Formula & Symmetry & System & Functional & Remark & Result \\
\hline
InGaZnO$_4$ (IGZO) & R3m & -1% biaxial strain parallel to (0001) & DFT-PBE & - & energy relative to the unstrained cell 2.109 meV/atom; mean in-plane stress, positive in tension -2.625 GPa \\
C14 Laves phase Mn$_2$Th & P6$_3$/mmc & applied [0001]–[1$\bar{1}$00] shear of +3% & MACE-MPA-0 (machine-learned potential) & - & energy relative to the unstrained cell 0.876 meV/atom; shear stress 0.542 GPa \\
ordered In$_{0.5}$Al$_{0.5}$As$_{0.5}$P$_{0.5}$ & Pmm2 & -3% equibiaxial strain in (001), other strain components zero & PET-MAD-S 1.6 (machine-learned potential) & - & energy relative to the unstrained cell 21.75 meV/atom; mean in-plane stress, positive in tension -5.082 GPa \\
Cd2SSe & P4/mmm & +0.8% uniaxial strain along [001] & MACE-MPA-0 (machine-learned potential) & - & energy relative to the unstrained cell 0.371 meV/atom; uniaxial stress, positive in tension 0.658 GPa \\
ordered Ta$_{0.5}$Nb$_{0.5}$N & C2/m & +3% equibiaxial strain in (001), other strain components zero & MACE-MPA-0 (machine-learned potential) & - & energy relative to the unstrained cell 45.74 meV/atom; mean in-plane stress, positive in tension 21.16 GPa \\
wurtzite CdTe & P63mc & +0.8% biaxial strain in the (0001) plane & DFT-PBEsol & - & energy relative to the unstrained cell 0.870 meV/atom; mean in-plane stress, positive in tension 0.587 GPa \\
copper cobaltite spinel & - & -0.8% biaxial strain parallel to (001) & PET-OMat-S (machine-learned potential) & - & energy relative to the unstrained cell 0.787 meV/atom; mean in-plane stress, positive in tension -1.585 GPa \\
wurtzite ZnS & P63mc & -3% uniaxial strain along [11-20] & DFT-PBEsol & - & energy relative to the unstrained cell 5.470 meV/atom; uniaxial stress, positive in tension -2.951 GPa \\
PbSZr & P4/nmm & -3% biaxial strain parallel to (001) & DFT-PBE & doubtful: it includes the strain energy of another functional's geometry & energy relative to the unstrained cell 55.49 meV/atom \\
BaSr2O3 & P-3m1 & -3% uniaxial strain along [0001], other dimensions held & RPBE & - & energy relative to the unstrained cell 7.683 meV/atom; uniaxial stress, positive in tension -4.236 GPa \\
ordered Ta$_{0.5}$Nb$_{0.5}$ & P4/nmm & -3% biaxial strain parallel to (001) & PET-OMAD-S (machine-learned potential) & - & energy relative to the unstrained cell 16.47 meV/atom; mean in-plane stress, positive in tension -5.886 GPa \\
CdCs$_2$I$_6$Sn & P4/m & +1.5% biaxial strain parallel to (100) & DFT-PBEsol & doubtful: it includes the strain energy of another functional's geometry & energy relative to the unstrained cell 4.955 meV/atom \\
Al$_2$BiP & R3m & +0.75% biaxial strain parallel to (11$\bar{2}$0) & PET-OMat-S (machine-learned potential) & - & energy relative to the unstrained cell 0.920 meV/atom; mean in-plane stress, positive in tension 0.755 GPa \\
Al$_2$Ga$_4$N$_3$P$_3$ & P3m1 & -1% biaxial strain parallel to (0001) & CHGNet 0.3.0 (machine-learned potential) & - & energy relative to the unstrained cell 1.501 meV/atom; mean in-plane stress, positive in tension -1.490 GPa \\
orthorhombic BTO & - & +1.5% biaxial strain parallel to (001) & SevenNet-l3i5 (machine-learned potential) & - & energy relative to the unstrained cell 5.330 meV/atom; mean in-plane stress, positive in tension 4.082 GPa \\
Ge$_2$Ni$_3$PdSi$_2$ & Pm & [100] axis strained uniaxially by -1% & PET-OMat-S (machine-learned potential) & - & energy relative to the unstrained cell 0.382 meV/atom; uniaxial stress, positive in tension -0.889 GPa \\
Ag2Cu3Al5 & C2/m & +2.25% shear strain between [001] and [010] & EAM (force field) & doubtful: it relaxed to a cell whose proportions differ from the given one's by over 8% & energy relative to the unstrained cell 0.523 meV/atom; shear stress 0.437 GPa \\
In$_2$O$_3$ (indium(III) oxide) & R$\bar{3}$ & applied [0001]–[11$\bar{2}$0] shear of +5.4% & BLYP+D3(BJ) & - & energy relative to the unstrained cell 5.673 meV/atom; shear stress 2.380 GPa \\
ordered AlAs$_{0.25}$P$_{0.75}$ & P$\bar{4}$3m & +1.5% biaxial strain parallel to (111) & DFT-PBEsol & - & energy relative to the unstrained cell 5.086 meV/atom; mean in-plane stress, positive in tension 2.567 GPa \\
CoMnNi$_2$ & Pmmm & [001] axis strained uniaxially by -4.5% & CHGNet 0.3.0 (machine-learned potential) & - & energy relative to the unstrained cell 13.66 meV/atom; uniaxial stress, positive in tension -10.12 GPa \\
Ca$_2$N$_2$Zn & I4/mmm & [110] axis strained uniaxially by +2.4% & PET-MAD-S 1.6 (machine-learned potential) & - & energy relative to the unstrained cell 3.509 meV/atom; uniaxial stress, positive in tension 2.827 GPa \\
ordered In$_{0.25}$Ga$_{0.25}$Al$_{0.5}$P & Pm & applied [001]–[100] shear of +6.75% & DFT-PBE & - & energy relative to the unstrained cell 11.12 meV/atom; shear stress 2.372 GPa \\
CoCl$_2$ (cobalt(II) chloride) & - & two-dimensional crystal, uniaxial strain ε$_{xx}$ = -1.5%, x ∥ shortest lattice vector & SevenNet-0 (machine-learned potential) & - & energy relative to the unstrained cell 0.942 meV/atom; uniaxial stress, positive in tension -0.561 N/m \\
Ba2ZrTiO6 & Pmm2 & +1.6% uniaxial strain along [100], other dimensions held & rigid-ion Morse (force field) & doubtful & energy relative to the unstrained cell 3.209 meV/atom; uniaxial stress, positive in tension 4.491 GPa \\